First-principles data

| formula | system | method | remark | log10 of an upper bound on the rate constant in s⁻¹ (300 °C, in 100 Pa of N2) |
|---|---|---|---|---|
| gas-phase reaction Rh2Cl2(PF3)4 → Rh2Cl2(PF3)3 + PF3 | - | a collision-limit estimate on PBE0-D3(BJ) with Lindemann falloff | not checked against measurements | -0.7 |
| gas-phase reaction Sc(Me-amd)3 → Sc(CH3NC(CH3)NCH2)(Me-amd) + HMe-amd | HMe-amd: N,N'-dimethylacetamidine, Me-amd: N,N'-dimethylacetamidinate | transition-state theory on ωB97M(2)//PBE0-D3(BJ) with Lindemann falloff | the same calculation in ωB97M-V missed its lab check on main-group rates; the saddle lies below the separated products; a bond opens before this saddle, over an unknown barrier | -8.8 |